Calculated properties

Q: What does TM give for Bi1 In2 O4 Sb1 (space group P2/m)?
A: The theoretical E_gap is 0.00 eV.

Task: estimate the r2SCAN result for a boron substitutional on zinc in Mg5 O6 Zn1 (space group R32) (1/4 substitution).
Answer: lattice parameter along the a axis 5.947 angstrom, cell length c 12.96 angstrom, average bond length at the dopant site (5 nearest neighbors) 1.842 angstrom and volume change per atom -0.142 %